Calculated properties

Within SevenNet-l3i5 (machine-learned potential), Ru2Ni6GeSi3 in Pm is found to have an energy of formation of -0.5 eV/atom. HgS (mercury sulfide) in #186 (P63mc starting geometry (form 1)) was studied in Stillinger-Weber (force field), where its elastic constant C44 equals 21.88 GPa, its Poisson's ratio (Hill average) equals 0.342, its longitudinal speed of sound in a polycrystal equals 3.623 km/s, its transverse speed of sound in a polycrystal equals 1.775 km/s and its elastic Debye temperature equals 202.7 K. Experiment gives HgS (cinnabar, P3121) a longitudinal speed of sound of 2.4 km/s and a transverse speed of sound of 1.27 km/s. Experiment gives HgS (phase not stated) a Debye temperature of 152 K (calorimetric, extrapolated to 0 K). HfNbV2O8 (hafnium niobium vanadium oxide) in #3 was studied in GGA-PBEsol, where its energy of formation equals -2.8 eV/atom. SnGa7 in R3 was studied in GGA-PBE, where its density equals 6.143 g/cm³, its mean distance to the nearest neighbour equals 2.813 Å, its lattice constant a equals 9.091 Å, its lattice constant c equals 6.876 Å and its mean distance from the Ga site to its 4 nearest neighbours equals 2.826 Å.